Calculations on substitutional Mo on the Ni site in amorphous Ni50Ta50 (averaged over sites) with r2SCAN meta-GGA (remark: this method missed its lab check; a learned potential made the glass; only 1 site gave a value; sites were chosen for an easy hop of the host's atom) yield an activation energy of the vacancy hop relative to that of Ni itself (difference in barriers minus vacancy binding) of -0.09 eV. Calculations on substitutional Cu on the Ni site in amorphous Zr61Ni39 (averaged over sites) with PBEsol on r²SCAN geometries (remark: the same calculation in r2SCAN missed its lab check; a learned potential made the glass; only 2 sites gave a value; sites were chosen for an easy hop of the host's atom) yield an activation energy of the vacancy hop relative to that of Ni itself (difference in barriers minus vacancy binding) of -0.01 eV. Calculations on Ru on Ni's site in amorphous Ni60Nb40 (mean over sites) with PBEsol on r²SCAN geometries (remark: the same calculation in r2SCAN missed its lab check; a learned potential made the glass; only 2 sites gave a value; sites were chosen for an easy hop of the host's atom) yield an activation energy of the vacancy hop relative to that of Ni itself (difference in barriers minus vacancy binding) of -0.12 eV. Calculations on Ru on Ni's site in amorphous Ni50Ta50 (mean over sites) with r2SCAN meta-GGA (remark: this method missed its lab check; a learned potential made the glass; only 2 sites gave a value; sites were chosen for an easy hop of the host's atom) yield an activation energy of the vacancy hop relative to that of Ni itself (difference in barriers minus vacancy binding) of -0.39 eV. Calculations on substitutional Al on the Ni site in amorphous Ni60Nb40 (averaged over sites) with r2SCAN meta-GGA (remark: this method missed its lab check; a learned potential made the glass; only 1 site gave a value; sites were chosen for an easy hop of the host's atom) yield an activation energy of the vacancy hop relative to that of Ni itself (difference in barriers minus vacancy binding) of -0.21 eV. With r2SCAN meta-GGA, we obtain for substitutional Mo on the Ni site in amorphous Ni55W45 (averaged over sites) (remark: this method missed its lab check; a learned potential made the glass; only 1 site gave a value; sites were chosen for an easy hop of the host's atom) an activation energy of the vacancy hop relative to that of Ni itself (difference in barriers minus vacancy binding) of -0.31 eV. With RPBE on r²SCAN geometries, we obtain for Rh on Ni's site in amorphous Ni50Zr50 (mean over sites) (remark: the same calculation in r2SCAN missed its lab check; a learned potential made the glass; only 1 site gave a value; sites were chosen for an easy hop of the host's atom) an activation energy of the vacancy hop relative to that of Ni itself (difference in barriers minus vacancy binding) of -0.01 eV.